MACE-MPA-0 (machine-learned potential) predicts that a neutral vacant Al site (next to 10 Al and 2 Ge) in Al8Ge (aluminum germanide) [I4/mmm] (27-atom cell, Ge-rich) has a formation energy of 0.54 eV.
LDA predicts that a neutral vacant Se site (next to 4 Pb and 2 Sn) in PbSnSe2 (lead tin selenide) [P-1] (32-atom cell) has a calculated gap between filled and empty levels of 0.000 eV.
PBEsol+DMFT gives N-site C in Mn3AuN (manganese gold nitride) [Pm-3m] (1 in 8) (remark: not the ground state) a largest lasting moment of a d shell in the paramagnet of 3.547 μB and a largest instantaneous moment of a d shell of 3.712 μB.
PBEsol predicts that Ti-site Rh in CsCl-type RuTi (1 in 16) has a density of states within about 0.4 eV of the Fermi level of 0.451 states/eV per atom.
PET-OMat-S (machine-learned potential) predicts that LuScV2O8 [I-4] has a transverse speed of sound in a polycrystal of 2.953 km/s and an elastic Debye temperature of 442.1 K.
PBEsol gives intermetallic YScAg4 [P4/mmm] (remark: without LO-TO splitting) a highest zone-center phonon frequency of 221 cm-1.
vdW-DF2 gives the (100) surface of Pt2PdB [Cmcm] (8.4 Å film) (remark: doubtful: it includes the strain energy of another functional's geometry) a surface energy of 1.14 J/m2.
HSE06 gives Ga substituting for Ge (9-fold site) in ScNi6Ge4 [P-6m2] (1 in 12) a density of states within about 0.4 eV of the Fermi level of 0.347 states/eV per atom.
PBEsol+DMFT predicts that Mg2VO3 (magnesium vanadium oxide) [C2/m] has a largest lasting moment of a d shell in the paramagnet of 2.871 μB and a largest instantaneous moment of a d shell of 2.954 μB.
HSE06 predicts that a neutral Cd-on-Hg antisite (site 3 of 3) in MgCdHg6Se8 (magnesium cadmium mercury selenide) [Amm2] (32-atom cell) has a calculated widest gap near the Fermi level of 0.489 eV and a calculated gap between filled and empty levels of 0.489 eV.
PBEsol predicts that Zn-site Cu in intermetallic Sc2RuZn4 [P4/nmm] (1 in 16) has a substitution energy of 0.37 eV.
r²SCAN predicts that Cu4Ge2Se3Te3 [P1] has a formation energy of -0.19 eV/atom.
HSE06 gives Cd4Mg2S2Se3Te [Cm] a density of 4.596 g/cm³, a mean distance to the nearest neighbour of 2.570 Å, a lattice constant a of 22.24 Å, a lattice constant b of 4.291 Å, a lattice constant c of 7.444 Å and a β of the conventional cell of 109.5 °.
LDA predicts that PtS7SnTeV2 [Cm] has a net magnetic moment of 0.15 μB/atom.
r²SCAN predicts that Mo-site Nb in intermetallic W2MoAl [Ama2] (1 in 8) has a lattice constant a of 4.993 Å, a lattice constant b of 7.017 Å, a lattice constant c of 7.018 Å, a mean distance from the doped site to its 14 nearest neighbours of 2.900 Å and a change in volume per atom of 0.520 %.
HSE06 gives intermetallic TiIr (010) [Cmcm] (12.2 Å film) a calculated band gap of 0.00 eV. Experimentally, bulk TiIr (phase not stated) has a band gap of 0 eV (a metal, no gap).